With r2SCAN+U+rVV10, we obtain for Br$_{6}$MgTiTl (space group Cc, monoclinic) a m*$_{DOS}$ (electrons) of 3.5 m_0, a 300 K effective density of conduction-band states N$_{C}$ of 1.7e+20 per cm³, an energy of the next same-spin conduction band above the lowest conduction band of 0.00 eV, an energy separation to the opposite-spin conduction band minimum of 0.64 eV, a valence-band hole effective mass of 9.1 m_0 and a m*$_{DOS}$,h of 5.9 m_0.

With r2SCAN+U, we obtain for Ca$_{2}$MnO$_{3}$ (space group Immm, orthorhombic) a m*$_{DOS}$ (electrons) of 0.51 m_0, a 300 K effective density of conduction-band states N$_{C}$ of 9.2e+18 per cm³, an energy of the next same-spin conduction band above the lowest conduction band of 0.92 eV, a valence-band hole effective mass of 6.0 m_0, a m*$_{DOS}$,h of 16 m_0 and an effective density of states for holes at room temperature of 1.7e+21 per cm³.

With r2SCAN+rVV10, we obtain for Ac$_{2}$ErRb$_{3}$Se$_{6}$ (space group C2/m, monoclinic) a m*$_{DOS}$ (electrons) of 1.1 m_0, a 300 K effective density of conduction-band states N$_{C}$ of 3e+19 per cm³, a ΔE to next CB of 0.29 eV, a valence-band hole effective mass of 1.2 m_0, a m*$_{DOS}$,h of 2.0 m_0 and an effective density of states for holes at room temperature of 7.2e+19 per cm³.

With r²SCAN, we obtain for AuGeSc (space group F$\bar{4}$3m, cubic) a m*$_{DOS}$ (electrons) of 1.9 m_0, a 300 K effective density of conduction-band states N$_{C}$ of 6.7e+19 per cm³, a ΔE to next CB of 1.14 eV, a valence-band hole effective mass of 0.45 m_0, a m*$_{DOS}$,h of 1.6 m_0 and an effective density of states for holes at room temperature of 5e+19 per cm³.

With r²SCAN, we obtain for AlF$_{4}$K (space group P4/mmm, tetragonal) a m*$_{DOS}$ (electrons) of 0.55 m_0, a 300 K effective density of conduction-band states N$_{C}$ of 1e+19 per cm³, a ΔE to next CB of 2.28 eV, a valence-band hole effective mass of 6.0 m_0, a m*$_{DOS}$,h of 12 m_0 and an effective density of states for holes at room temperature of 1e+21 per cm³.

With r²SCAN, we obtain for Ba5HfN4F2 (space group Amm2) a m*$_{DOS}$ (electrons) of 0.64 m_0, a 300 K effective density of conduction-band states N$_{C}$ of 1.3e+19 per cm³, a ΔE to next CB of 0.83 eV, a valence-band hole effective mass of 1.4 m_0, a m*$_{DOS}$,h of 2.2 m_0 and an effective density of states for holes at room temperature of 8.3e+19 per cm³.

With r2SCAN+U, we obtain for CuFe2O4 (space group P4122) a m*$_{DOS}$ (electrons) of 0.75 m_0, a 300 K effective density of conduction-band states N$_{C}$ of 1.6e+19 per cm³, an energy of the next same-spin conduction band above the lowest conduction band of 0.06 eV, an energy separation to the opposite-spin conduction band minimum of 1.24 eV, a valence-band hole effective mass of 8.6 m_0 and a m*$_{DOS}$,h of 6.2 m_0.

Calculations on Li3AsO4·8H2O (space group P1) with r2SCAN+rVV10 yield a m*$_{DOS}$ (electrons) of 0.57 m_0, a 300 K effective density of conduction-band states N$_{C}$ of 1.1e+19 per cm³, a ΔE to next CB of 2.65 eV, a valence-band hole effective mass of 30 m_0, a m*$_{DOS}$,h of 19 m_0 and an effective density of states for holes at room temperature of 2e+21 per cm³.

With r2SCAN+rVV10, we obtain for Sr5Sb4 (space group Cmce) a m*$_{DOS}$ (electrons) of 3.6 m_0, a 300 K effective density of conduction-band states N$_{C}$ of 1.7e+20 per cm³, a ΔE to next CB of 0.00 eV, a valence-band hole effective mass of 0.68 m_0, a m*$_{DOS}$,h of 1.0 m_0 and an effective density of states for holes at room temperature of 2.5e+19 per cm³.

Calculations on CoW3(PO4)6 (space group R3) with r2SCAN+U yield a m*$_{DOS}$ (electrons) of 4.9 m_0, a 300 K effective density of conduction-band states N$_{C}$ of 2.7e+20 per cm³, an energy of the next same-spin conduction band above the lowest conduction band of 0.00 eV, an energy separation to the opposite-spin conduction band minimum of 0.19 eV, a valence-band hole effective mass of 13 m_0 and a m*$_{DOS}$,h of 4.5 m_0.

Calculations on Tb2SiO4Se (space group No. 57) with r²SCAN yield a m*$_{DOS}$ (electrons) of 2.9 m_0, a 300 K effective density of conduction-band states N$_{C}$ of 1.2e+20 per cm³, a ΔE to next CB of 0.03 eV, a valence-band hole effective mass of 0.96 m_0, a m*$_{DOS}$,h of 5.0 m_0 and an effective density of states for holes at room temperature of 2.8e+20 per cm³.

With r2SCAN+U+rVV10, we obtain for Br$_{8}$CrKSn$_{2}$ (space group P$\bar{1}$, triclinic) a m*$_{DOS}$ (electrons) of 3.4 m_0, a 300 K effective density of conduction-band states N$_{C}$ of 1.6e+20 per cm³, an energy of the next same-spin conduction band above the lowest conduction band of 0.06 eV, an energy separation to the opposite-spin conduction band minimum of 1.20 eV, a valence-band hole effective mass of 2.7 m_0 and a m*$_{DOS}$,h of 3.6 m_0.

Calculations on RbS$_{2}$Se (space group P1, triclinic) with r2SCAN+rVV10 yield a m*$_{DOS}$ (electrons) of 1.4 m_0, a 300 K effective density of conduction-band states N$_{C}$ of 4.2e+19 per cm³, a ΔE to next CB of 0.50 eV, a valence-band hole effective mass of 1.2 m_0, a m*$_{DOS}$,h of 2.7 m_0 and an effective density of states for holes at room temperature of 1.1e+20 per cm³.

With r2SCAN+rVV10, we obtain for Rb$_{2}$Se$_{3}$ (space group Cmc2$_{1}$, orthorhombic) a m*$_{DOS}$ (electrons) of 0.83 m_0, a 300 K effective density of conduction-band states N$_{C}$ of 1.9e+19 per cm³, a ΔE to next CB of 1.06 eV, a valence-band hole effective mass of 2.4 m_0, a m*$_{DOS}$,h of 4.1 m_0 and an effective density of states for holes at room temperature of 2.1e+20 per cm³.

With r2SCAN+rVV10, we obtain for CdPSb (space group C2, monoclinic) a m*$_{DOS}$ (electrons) of 0.34 m_0, a 300 K effective density of conduction-band states N$_{C}$ of 4.9e+18 per cm³, a ΔE to next CB of 1.99 eV, a valence-band hole effective mass of 0.17 m_0, a m*$_{DOS}$,h of 0.51 m_0 and an effective density of states for holes at room temperature of 9.1e+18 per cm³.

Calculations on Tl5LaS4 (space group C2/m) with r2SCAN+rVV10 yield a m*$_{DOS}$ (electrons) of 1.1 m_0, a 300 K effective density of conduction-band states N$_{C}$ of 2.7e+19 per cm³, a ΔE to next CB of 0.95 eV, a valence-band hole effective mass of 0.38 m_0, a m*$_{DOS}$,h of 0.49 m_0 and an effective density of states for holes at room temperature of 8.5e+18 per cm³.

With r2SCAN+rVV10, we obtain for AsBrCl$_{6}$Cs$_{2}$ (space group Fm$\bar{3}$m, cubic) a m*$_{DOS}$ (electrons) of 0.28 m_0, a 300 K effective density of conduction-band states N$_{C}$ of 3.8e+18 per cm³, a ΔE to next CB of 4.58 eV, a valence-band hole effective mass of 0.81 m_0, a m*$_{DOS}$,h of 7.7 m_0 and an effective density of states for holes at room temperature of 5.4e+20 per cm³.

With r2SCAN+rVV10, we obtain for KRhRuCl6 (space group P312) a m*$_{DOS}$ (electrons) of 10 m_0, a 300 K effective density of conduction-band states N$_{C}$ of 8.5e+20 per cm³, a ΔE to next CB of 0.02 eV, a valence-band hole effective mass of 21 m_0, a m*$_{DOS}$,h of 17 m_0 and an effective density of states for holes at room temperature of 1.8e+21 per cm³.

Calculations on BiGaO$_{3}$ (space group Pmc2$_{1}$, orthorhombic) with r²SCAN yield a m*$_{DOS}$ (electrons) of 0.70 m_0, a 300 K effective density of conduction-band states N$_{C}$ of 1.5e+19 per cm³, a ΔE to next CB of 0.00 eV, a valence-band hole effective mass of 1.4 m_0, a m*$_{DOS}$,h of 1.4 m_0 and an effective density of states for holes at room temperature of 4.1e+19 per cm³.

Calculations on CoRbSe$_{3}$V (space group P2$_{1}$/m, monoclinic) with r²SCAN yield a m*$_{DOS}$ (electrons) of 14 m_0, a 300 K effective density of conduction-band states N$_{C}$ of 1.3e+21 per cm³, an energy of the next same-spin conduction band above the lowest conduction band of 0.00 eV, a valence-band hole effective mass of 2.6 m_0, a m*$_{DOS}$,h of 3.8 m_0 and an effective density of states for holes at room temperature of 1.9e+20 per cm³.

With r²SCAN, we obtain for CsF$_{8}$H$_{2}$Tc (space group P$\bar{1}$, triclinic) a m*$_{DOS}$ (electrons) of 20 m_0, a 300 K effective density of conduction-band states N$_{C}$ of 2.2e+21 per cm³, an energy of the next same-spin conduction band above the lowest conduction band of 3.85 eV, an energy separation to the opposite-spin conduction band minimum of 0.88 eV, a valence-band hole effective mass of 47 m_0 and a m*$_{DOS}$,h of 18 m_0.

Calculations on F$_{6}$Ga$_{2}$Np (space group P$\bar{3}$m1, trigonal) with r2SCAN+rVV10 yield a m*$_{DOS}$ (electrons) of 27 m_0, a 300 K effective density of conduction-band states N$_{C}$ of 3.5e+21 per cm³, an energy of the next same-spin conduction band above the lowest conduction band of 0.09 eV, a valence-band hole effective mass of 1.1 m_0, a m*$_{DOS}$,h of 1.2 m_0 and an effective density of states for holes at room temperature of 3.3e+19 per cm³.

With r2SCAN+rVV10, we obtain for BrClHRb$_{3}$ (space group P2$_{1}$/m, monoclinic) a m*$_{DOS}$ (electrons) of 1.7 m_0, a 300 K effective density of conduction-band states N$_{C}$ of 5.7e+19 per cm³, a ΔE to next CB of 0.57 eV, a valence-band hole effective mass of 8.8 m_0, a m*$_{DOS}$,h of 14 m_0 and an effective density of states for holes at room temperature of 1.3e+21 per cm³.

Calculations on C$_{16}$H$_{22}$O$_{2}$ (space group P$\bar{1}$, triclinic) with r2SCAN+rVV10 yield a m*$_{DOS}$ (electrons) of 9.4 m_0, a 300 K effective density of conduction-band states N$_{C}$ of 7.2e+20 per cm³, a ΔE to next CB of 0.04 eV, a m*$_{DOS}$,h of 16 m_0, an effective density of states for holes at room temperature of 1.6e+21 per cm³ and a splitting of the top two valence bands of 0.08 eV.

With r²SCAN, we obtain for Al$_{2}$BaO$_{4}$ (space group Pnma, orthorhombic) a m*$_{DOS}$ (electrons) of 2.0 m_0, a 300 K effective density of conduction-band states N$_{C}$ of 7.1e+19 per cm³, a ΔE to next CB of 0.00 eV, a valence-band hole effective mass of 4.4 m_0, a m*$_{DOS}$,h of 8.8 m_0 and an effective density of states for holes at room temperature of 6.5e+20 per cm³.

With r2SCAN+rVV10, we obtain for C$_{2}$Cl$_{10}$KLa$_{5}$ (space group P2$_{1}$/c, monoclinic) a m*$_{DOS}$ (electrons) of 12 m_0, a 300 K effective density of conduction-band states N$_{C}$ of 1.1e+21 per cm³, a ΔE to next CB of 0.00 eV, a valence-band hole effective mass of 26 m_0, a m*$_{DOS}$,h of 16 m_0 and an effective density of states for holes at room temperature of 1.5e+21 per cm³.

With r2SCAN+rVV10, we obtain for AgBr$_{5}$Pu (space group C2/c, monoclinic) a m*$_{DOS}$ (electrons) of 4.6 m_0, a 300 K effective density of conduction-band states N$_{C}$ of 2.5e+20 per cm³, an energy of the next same-spin conduction band above the lowest conduction band of 0.00 eV, an energy separation to the opposite-spin conduction band minimum of 1.42 eV, a valence-band hole effective mass of 10 m_0 and a m*$_{DOS}$,h of 7.7 m_0.

Calculations on Na$_{6}$Se$_{7}$Si$_{2}$ (space group C2/c, monoclinic) with r2SCAN+rVV10 yield a m*$_{DOS}$ (electrons) of 0.30 m_0, a 300 K effective density of conduction-band states N$_{C}$ of 4e+18 per cm³, a ΔE to next CB of 0.38 eV, a valence-band hole effective mass of 4.6 m_0, a m*$_{DOS}$,h of 6.5 m_0 and an effective density of states for holes at room temperature of 4.1e+20 per cm³.

With r²SCAN, we obtain for K2LiCu3F12 (space group C2) a m*$_{DOS}$ (electrons) of 14 m_0, a 300 K effective density of conduction-band states N$_{C}$ of 1.3e+21 per cm³, an energy of the next same-spin conduction band above the lowest conduction band of 0.04 eV, a valence-band hole effective mass of 14 m_0, a m*$_{DOS}$,h of 9.5 m_0 and an effective density of states for holes at room temperature of 7.3e+20 per cm³.

With r²SCAN, we obtain for F$_{3}$HSr (space group P2$_{1}$/c, monoclinic) a m*$_{DOS}$ (electrons) of 0.57 m_0, a 300 K effective density of conduction-band states N$_{C}$ of 1.1e+19 per cm³, a ΔE to next CB of 1.76 eV, a valence-band hole effective mass of 20 m_0, a m*$_{DOS}$,h of 21 m_0 and an effective density of states for holes at room temperature of 2.5e+21 per cm³.

Calculations on CuH$_{6}$IrK$_{2}$ (space group P$\bar{3}$m1, trigonal) with r²SCAN yield a m*$_{DOS}$ (electrons) of 1.7 m_0, a 300 K effective density of conduction-band states N$_{C}$ of 5.5e+19 per cm³, a ΔE to next CB of 0.71 eV, a valence-band hole effective mass of 3.0 m_0, a m*$_{DOS}$,h of 11 m_0 and an effective density of states for holes at room temperature of 9.4e+20 per cm³.

Calculations on CaGe$_{2}$Na$_{4}$Se$_{6}$ (space group C2, monoclinic) with r2SCAN+rVV10 yield a m*$_{DOS}$ (electrons) of 1.3 m_0, a 300 K effective density of conduction-band states N$_{C}$ of 3.7e+19 per cm³, a ΔE to next CB of 1.20 eV, a valence-band hole effective mass of 1.8 m_0, a m*$_{DOS}$,h of 3.5 m_0 and an effective density of states for holes at room temperature of 1.6e+20 per cm³.